First-principles data

r2SCAN predicts that the (0 1 0) face of Ge1 Mn5 (Cmmm, #65) has a γ_surf of 1.58 J/m².

r2SCAN predicts that the (101̄1) face of Co4 Cu3 Mg3 Sb7 Ti4 (R3, #146) (no spin) has a γ_surf of 1.33 J/m².

r2SCAN predicts that the (4 0 1̄) face of Ag2 Bi1 Br2 F3 (C2/m, #12) (remark: perhaps lowered by a distortion) has a γ_surf of 0.14 J/m².

r2SCAN gives the (0 0 1) face of Ru4 Si3 (Pnma, #62) a γ_surf of 2.38 J/m².

r2SCAN+rVV10 predicts that the (1 1 1̄) face of Al1 N3 Sr3 (C2/m, #12) has a γ_surf of 1.07 J/m².

r2SCAN gives the (101̄7) face of O25 P6 Si2 Sn3 (R3̄, #148) (remark: may be polar) a γ_surf of 1.42 J/m².

r2SCAN predicts that the (1 0 0) face of Ge1 Ir1 Ti1 (Pnma, #62) has a γ_surf of 1.77 J/m².

r2SCAN predicts that the (011̄1) face of Al1 N2 Sc1 (P3m1, #156) (remark: may be polar) has a γ_surf of 2.37 J/m².

PBEsol predicts that the (1 0 2̄) face of Os2 Se1 Si2 Te1 (P2₁, #4) has a γ_surf of 1.43 J/m².

r2SCAN gives the (112̄0) face of N3 Pt1 W2 (P6̄m2, #187) a γ_surf of 2.71 J/m².

r2SCAN+rVV10 predicts that the (3 0 1) face of Ga1 K1 Te2 (I4/mcm, #140) has a γ_surf of 0.37 J/m².

r2SCAN gives the (215) surface of W4Mo (I4/mmm) a γ_surf of 3.59 J/m².

r2SCAN gives the (2 1 2) face of Ge11 Hf6 (P1, #1) a γ_surf of 1.36 J/m².

r2SCAN gives the (113) surface of Sr2La4Al6O16(O2) (Pm) (remark: may be polar) a γ_surf of 1.45 J/m².

r2SCAN gives the (10-10) surface of TiMoC2 (P63/mmc) a γ_surf of 2.83 J/m².

r2SCAN predicts that the (310) surface of Zr3WRe5 (Cmcm) has a γ_surf of 2.85 J/m².

r2SCAN predicts that the (1 0 0) face of Al1 Ga1 Hf2 (C2/m, #12) has a γ_surf of 1.73 J/m².

r2SCAN gives the (3 3 1) face of P1 Pt1 Rh1 (F4̄3m, #216) a γ_surf of 1.16 J/m².

r2SCAN+rVV10 predicts that the (0 0 1) face of Ac1 As1 Se4 Sr4 (I4/mmm, #139) has a γ_surf of 0.52 J/m².

r2SCAN gives the (1 0 0) face of Mg6Cu16Si7-type Hf₆Ni₁₆Ge₇ (no spin) a γ_surf of 2.30 J/m².

r2SCAN gives the (1 0 1̄) face of rubidium tetrabromozincate (P2₁/m, #11) a γ_surf of 0.09 J/m².

r2SCAN gives the (01-15) surface of PbMg2ZrO6 (R3) a γ_surf of 1.22 J/m².

r2SCAN gives the (0 1 0) face of Al1 Mn1 Zr1 (Imma, #74) a γ_surf of 1.88 J/m².

r2SCAN predicts that the (101̄0) face of Ga1 O3 Sc1 (P6₃/mmc, #194) has a γ_surf of 1.31 J/m².

r2SCAN+rVV10 gives the (101̄1) face of Bi1 Ca1 Li7 (P3m1, #156) a γ_surf of 0.53 J/m².

r2SCAN gives the (0 1 1) face of Br3 Cu2 I1 (Imm2, #44) a γ_surf of 0.05 J/m².

r2SCAN predicts that the (1 0 1̄) face of Mg3 Si2 Y4 (P2/m, #10) has a γ_surf of 0.93 J/m².

r2SCAN gives the (011) surface of Gd2Zr2O7 (Amm2) a γ_surf of 1.14 J/m².

r2SCAN+U+rVV10 gives the (310) surface of Y2CuO4 (Cmce) a γ_surf of 1.52 J/m².

r2SCAN gives the (0001) face of Bi1 Hf3 N2 (P6₃/mmc, #194) a γ_surf of 0.04 J/m².

r2SCAN gives the (211) surface of Sc4MgCu4Zn (P4/m) a γ_surf of 1.32 J/m².

r2SCAN+rVV10 predicts that the (101̄1) face of Er2 Rh1 Si3 (P6₃/mmc, #194) has a γ_surf of 1.61 J/m².